Within revTPSS, NiTiGe in P-62m (-1.6% biaxial strain in the (10-10) plane) is found to have an electronic density of states near the Fermi level (within about 0.2 eV) of 0.602 states/eV per atom.